Computed values

rev-vdW-DF2 run on (101)-oriented alpha-cristobalite SiO2 with 4.9 Q3 Si-OH surface sites per nm², band of the torsion of OH bonded to Si (one mode per cell) at the reacting site before the step Zn-O-H* + HfCl4 → Zn-O-HfCl3* + HCl (earlier: ZnMe2 binds at O-H and loses Me as CH4, then H2O replaces the grafted group's Me with OH, releasing CH4), 1.6 nm² cell (remark: not checked against measurements) finished: out-of-plane IR intensity per cell = 1.1 km/mol